ωB97M-V (Psi4, def2-TZVPD) run on free (H3C)3Si-OH finished: energy change on reaction with one CF radical = -2.267 eV